We ran r²SCAN on orthorhombic YFeO3 (Pnma) and found that its density of states within about 0.4 eV of the Fermi level is 0.316 states/eV per atom, its spin polarisation near the Fermi level is -32.25 % and its largest spin moment on one atom is 3.887 μB.

We ran r²SCAN on Sc2Pd5PtSi (#8) and found that its density of states within about 0.4 eV of the Fermi level is 0.345 states/eV per atom.

We ran DFT-LDA on Y4SnPTe2 (#10) and found that its density of states within about 0.4 eV of the Fermi level is 0.315 states/eV per atom.

We ran r²SCAN+rVV10 on a substitutional platinum impurity at the vanadium site in vanadium ditelluride (#164) (site fraction 1/9) and found that its density of states within about 0.4 eV of the Fermi level is 0.589 states/eV per atom, its spin polarisation near the Fermi level is 51.03 %, its net spin moment of the cell is 11.79 μB and its largest spin moment on one atom is 1.776 μB.

We ran r²SCAN on HfTi3V2Ta4C10 (#6) and found that its density of states within about 0.4 eV of the Fermi level is 0.319 states/eV per atom and its energy of mixing from Ti2VTa2C5 and Hf2VTa2C5 in the R3m structure is 7.148 meV/atom.

When a substitutional aluminum impurity at the tin site (5-fold site) in Sr2Rh4ZnSn3 (#115) (x_Al = 16.7%) is calculated with rev-vdW-DF2, the density of states within about 0.4 eV of the Fermi level is 0.476 states/eV per atom.

When a substitutional silicon impurity at the aluminum site in Mo5RuAgAl (#25) (site fraction 1/4) is calculated with HSE, the density of states within about 0.4 eV of the Fermi level is 0.449 states/eV per atom.

We ran r²SCAN on Ba2Ag4InSn3 (C222) and found that its density of states within about 0.4 eV of the Fermi level is 0.482 states/eV per atom.

When C15 NbCo2 (#227) is calculated with HSE, the density of states within about 0.4 eV of the Fermi level is 0.873 states/eV per atom.

When a neutral Ir vacancy in IrRhCuSi (F-43m) (32-atom cell) is calculated with GGA-PBEsol, the density of states within about 0.4 eV of the Fermi level is 0.457 states/eV per atom.

We ran GGA-PBEsol on a neutral antimony antisite on the nickel site (site 2 of 3) in Ca2Ni4InSb3 (#115) (30-atom simulation cell) and found that its density of states within about 0.4 eV of the Fermi level is 0.472 states/eV per atom.

We ran r²SCAN on ScZnGaAl (#47) and found that its density of states within about 0.4 eV of the Fermi level is 0.292 states/eV per atom.

We ran GGA-PBEsol on Sc4ZrAg3 (P4/mmm) and found that its density of states within about 0.4 eV of the Fermi level is 1.091 states/eV per atom.

When Pd8Cd5Au3Bi2 (#8) is calculated with HSE, the density of states within about 0.4 eV of the Fermi level is 0.305 states/eV per atom.

We ran HSE on a neutral tantalum antisite on the zirconium site in Hf3Zr3TaN8 (#166) (30-atom simulation cell) and found that its density of states within about 0.4 eV of the Fermi level is 0.251 states/eV per atom.

When a substitutional europium impurity at the strontium site in SrCu4Sn2 (#140) (site fraction 1/4) is calculated with r²SCAN, the density of states within about 0.4 eV of the Fermi level is 0.454 states/eV per atom, the spin polarisation near the Fermi level is 40.79 %, the net spin moment of the cell is 6.944 μB and the largest spin moment on one atom is 6.518 μB.

When Rh5Sn3 (#65) is calculated with r²SCAN+SOC, the density of states within about 0.4 eV of the Fermi level is 0.507 states/eV per atom.

When TaNb2Si2 (P4/mbm) is calculated with WC, the density of states within about 0.4 eV of the Fermi level is 0.559 states/eV per atom.

When a neutral Y vacancy (14-fold site) in Y3Si (Pnma) (32-atom cell) is calculated with GGA-PBEsol, the density of states within about 0.4 eV of the Fermi level is 1.279 states/eV per atom.

We ran r²SCAN+SOC on ZrPtGa (P-62c) and found that its density of states within about 0.4 eV of the Fermi level is 0.338 states/eV per atom.

When Pt substituting for Ir in IrAl3 (P63/mmc) (5.56% Pt) is calculated with r²SCAN, the density of states within about 0.4 eV of the Fermi level is 0.200 states/eV per atom.

When Ni3Au2CuSn2 (#6) is calculated with GGA-PBEsol, the density of states within about 0.4 eV of the Fermi level is 0.564 states/eV per atom.

We ran MS2 on YPdAu4 (#160) and found that its density of states within about 0.4 eV of the Fermi level is 0.429 states/eV per atom.

We ran r²SCAN+SOC on a substitutional germanium impurity at the carbon site (site 3 of 3) in Ta6C3N (#146) (site fraction 1/12) and found that its density of states within about 0.4 eV of the Fermi level is 0.357 states/eV per atom.